Calculated properties

tetragonal Ni4Mn in I4/m, tetragonal / r²SCAN / small-sphere absorption in water over the 400–700 nm range 15 μm²/μm³ / small-sphere absorption in water over the 700–1350 nm range 3.9 μm²/μm³
tetragonal Ga3Pd12Nb in P4/mmm, tetragonal / r²SCAN / small-sphere absorption in water over the 400–700 nm range 11 μm²/μm³ / small-sphere absorption in water over the 700–1350 nm range 3.0 μm²/μm³
hexagonal GaPd2Ca in P63/mmc, hexagonal / r²SCAN / small-sphere absorption in water over the 400–700 nm range 31 μm²/μm³ / small-sphere absorption in water over the 700–1350 nm range 7.0 μm²/μm³
monoclinic Bi2Pd3S2 in C2/m, monoclinic / r²SCAN / small-sphere absorption in water over the 400–700 nm range 16 μm²/μm³ / small-sphere absorption in water over the 700–1350 nm range 5.5 μm²/μm³
TiPt12Zn3 in P4/mmm / r²SCAN / small-sphere absorption in water over the 400–700 nm range 11 μm²/μm³ / small-sphere absorption in water over the 700–1350 nm range 3.7 μm²/μm³
monoclinic Ir5RhHf6 in C2/m, monoclinic / r²SCAN / small-sphere absorption in water over the 400–700 nm range 13 μm²/μm³ / small-sphere absorption in water over the 700–1350 nm range 4.8 μm²/μm³
tetragonal ZnPtMg2 in I-4m2, tetragonal / r²SCAN / small-sphere absorption in water over the 400–700 nm range 17 μm²/μm³ / small-sphere absorption in water over the 700–1350 nm range 5.1 μm²/μm³
orthorhombic InZn2Mg8 in Immm, orthorhombic / r²SCAN / small-sphere absorption in water over the 400–700 nm range 6.6 μm²/μm³ / small-sphere absorption in water over the 700–1350 nm range 2.5 μm²/μm³